First-principles data

Ca2ZnSn2 [C2/m] was studied in SevenNet-l3i5 (machine-learned potential) (remark: without LO-TO splitting), where its maximum zone-center phonon frequency (no LO-TO splitting) equals 148 1/cm.
Within optB88-vdW, C2H6O2S [Cmcm] is found to have a reciprocal of the direction-averaged inverse hole effective mass of 2.193 m_0.
Cs3KRb2O6 [Imm2] was studied in N12, where its reciprocal of the direction-averaged inverse hole effective mass equals 2.432 m_0.
Within DFT-HSE06, BaAgPSe4 [I-4] (lattice fixed to that of BaAgPS4) is found to have a theoretical band gap of 2.33 eV.
Mg4Ta2Pd3Ir3 [P4/mmm] was studied in vdW-DF-C09, where its near-Fermi-level density of states (DOS, window half-width ≈ 0.4 eV) equals 0.537 states/eV per atom.
Within PET-OMat-S (machine-learned potential), InSnBi [Cm] is found to have a bulk modulus B0 of 23 GPa.
ZrVSnS6 [P3m1] was studied in r²SCAN+rVV10, where its E_f equals -1.12 eV/atom.
Within HSE06+D3(BJ), C18H10Cl2O2S2 [P-1] (at 3 gigapascals) (remark: doubtful) is found to have an electron effective mass m* of 4.12 m_0.
Within DFT-PBEsol, defect chalcopyrite cadmium aluminum selenide (remark: doubtful) is found to have a reciprocal of the direction-averaged inverse hole effective mass of 0.389 m_0.
Within DFT-r2SCAN, LiGaS2 [I-42d] (remark: without LO-TO splitting) is found to have a maximum zone-center phonon frequency (no LO-TO splitting) of 380 1/cm.
Within DFT-PBEsol, wurtzite aluminum phosphide (under biaxial strain of -2.25% in the (0001) plane) is found to have a reciprocal of the direction-averaged inverse hole effective mass of 0.433 m_0, a strain energy per atom of 12.57 meV/atom and a mean in-plane stress (negative in compression) of -4.495 GPa.
Within PET-OMat-S (machine-learned potential), Ba5In [P4/mmm] is found to have a bulk modulus B0 of 10 GPa.
Within SCAN+rVV10, Fr2PdF6 [Fm-3m] is found to have a theoretical minimum direct energy gap of 3.058 eV.
Ti4Nb4Ta4CoCu3 [P-43m] was studied in MACE-MPA-0 (machine-learned potential) (remark: without LO-TO splitting), where its maximum zone-center phonon frequency (no LO-TO splitting) equals 206 1/cm.
Within DFT-r2SCAN, fluorite-type AuIn2 (under biaxial strain of +3% in the (110) plane) is found to have a density of 9.691 g cm⁻³, a ⟨dNN⟩ of 2.852 Å, a shortest In nearest-neighbour distance of 2.852 Å, a distance from indium to the furthest atom in its first coordination sphere of 2.901 Å and a lattice strain perpendicular to the (110) planes of -3.052 %. In experiments on unstrained AuIn2 (Fm-3m), the density is 10.3 g/cm³.
Within DFT-PBEsol, Cr2FeGa [F-43m] (remark: doubtful) is found to have an elastic tensor component C12 of 165.9 GPa, an elastic tensor component C44 of 115.9 GPa, a maximum local spin moment of 1.254 μ_B, a VRH Poisson's ratio of 0.310, a longitudinal wave speed cL in a polycrystal of 6.280 km/s and a transverse elastic wave velocity in the polycrystal of 3.292 km/s.
Within DFT-PBEsol, In2Ga2AlSb5 [C222] (remark: doubtful: it relaxed to a cell whose proportions differ from the given one's by over 8%) is found to have a theoretical band gap of 0.06 eV.
Within B3LYP, Ba4As2O [I4mm] is found to have a theoretical minimum direct energy gap of 1.730 eV.
Within DFT-PBEsol, NaAg2TlSe2 [P-3m1] is found to have a unit cell dimension a of 4.453 Å, a cell length c of 8.183 Å, a density of 7.104 g cm⁻³ and a ⟨dNN⟩ of 2.793 Å.
Within DFT-r2SCAN, Sn6SSe4Te [P3m1] (remark: doubtful: the gap is so narrow that the bands may be inverted) is found to have a reciprocal of the direction-averaged inverse hole effective mass of 0.196 m_0.
NaH2I [P2_1/m] was studied in SCAN+rVV10, where its atomic volume equals 23.2 Å^3/atom.
ScHfN [P-6m2] was studied in PET-MAD-S 1.6 (machine-learned potential), where its E_f equals -1.35 eV/atom.
brookite (titanium dioxide) was studied in GFN1-xTB (tight binding) (remark: doubtful), where its electron effective mass m* equals 2.81 m_0. As measured, TiO2 (anatase, I41/amd) has an electron mass of 1 m_e (smallest effective mass, slightly oxygen-deficient).
C7H7NO2Te4 [P2_1/c] was studied in r²SCAN+rVV10, where its electron effective mass m* equals 3.24 m_0.